ordered BaMo0.5W2.5Se3 (space group Pm, no. 6) by DFT (r2SCAN) → mean nearest-neighbour (NN) distance of molybdenum for a coordination number of 10 2.712 angstrom, mean nearest-neighbour (NN) distance of tungsten for a coordination number of 10 2.709 angstrom